Computed values

| Crystal | Symmetry | Method | Result |
|---|---|---|---|
| trigonal PbAc3Ga5O14 | P321 | r²SCAN with spin–orbit coupling | valence-band spin splitting Δv 35 meV; spin splitting of the conduction band 0.00 meV |
| tetragonal Ag3PSe4 | I-42m | hybrid DFT (HSE06) | theoretical smallest direct gap 1.38 eV; theoretical band gap with SOC 1.27 eV |